Q: What does r²SCAN give for Ni₃Si₇P₁₀ in Pmm2?
A: The formation energy from the elements is -0.28 eV atom⁻¹.

Q: What does r²SCAN give for LiRhAlSi in F4̄3m?
A: The formation energy from the elements is -0.64 eV atom⁻¹.

Task: estimate the r²SCAN result for WOI₃ in Immm.
Answer: formation energy from the elements -0.76 eV atom⁻¹

Q: What does r2SCAN+rVV10 give for Sb₄Te₃ in R3̄m?
A: The formation energy from the elements is -0.09 eV atom⁻¹.

Task: estimate the r2SCAN+rVV10 result for CdIn₂I₄ in P2₁.
Answer: formation energy from the elements -0.56 eV atom⁻¹

Q: What does r²SCAN give for Ni₂BeSi in Fm3̄m?
A: The formation energy from the elements is -0.52 eV atom⁻¹.

Q: What does GGA-PBE give for KLi₂As in Fm3̄m?
A: The formation energy from the elements is -0.46 eV atom⁻¹.

Task: estimate the r2SCANh result for ZnP2 in Pna21.
Answer: formation energy from the elements -0.34 eV atom⁻¹
In experiments on ZnP2 (tetragonal, P41212), the formation enthalpy is -101.7 kJ/mol (298 K).

Task: estimate the GGA-PBEsol result for Lu₆FeSb₂ in P6̄2m.
Answer: formation energy from the elements -0.56 eV atom⁻¹

Task: estimate the r2SCAN+D4 result for Cd₂P₂Se₆ in R3̄.
Answer: formation energy from the elements -0.42 eV atom⁻¹

Task: estimate the r²SCAN result for MgFeB4 in Cmmm.
Answer: formation energy from the elements -0.21 eV atom⁻¹

Q: What does r2SCAN+rVV10 give for KAuTe₂ in C2/m?
A: The formation energy from the elements is -0.53 eV atom⁻¹.

Task: estimate the r²SCAN result for CsNb₃S₆ in P1.
Answer: formation energy from the elements -1.38 eV atom⁻¹

Q: What does r²SCAN give for Li2AuGa2 in R-3m?
A: The formation energy from the elements is -0.45 eV atom⁻¹.

Task: estimate the r²SCAN result for SrV2O6 in C2/m.
Answer: formation energy from the elements -2.80 eV atom⁻¹

Q: What does r²SCAN give for NdOs₂BeB in F222?
A: The formation energy from the elements is -0.20 eV atom⁻¹.